Computed values

BiHg2La (P4/mmm, tetragonal) by r2SCAN → mean atomic volume 28 Å^3/atom
In2O7V2 (C2/m, monoclinic) by HSE06 → calculated E_g (direct) 1.28 eV